Computed values

When Cu transport along the (11-21)/[1-100] symmetric tilt grain boundary in hexagonal close-packed Ru is calculated with r2SCAN meta-GGA (remark: this method missed its lab check), the energy of the segregated solute minus that at its most stable site in bulk Ru is -0.54 eV.